{"formula": "Ga4As3P", "sg": "P-43m", "case": "holes", "xc": "HSE06+SOC", "Seebeck coefficient at 300 K and a carrier concentration of 1e+18 cm⁻³ [uV/K]": 439, "Seebeck coefficient at 300 K and a carrier concentration of 1e+19 cm⁻³ [uV/K]": 248, "Seebeck coefficient at 300 K and a carrier concentration of 1e+20 cm⁻³ [uV/K]": 101, "Seebeck coefficient at 300 K and a carrier concentration of 1e+21 cm⁻³ [uV/K]": 39}